DFT results

We ran DFT-r2SCAN on La4O4STe (space group Cmmm) and found that its avg. distance from S to its 22 NNs is 3.796 Å.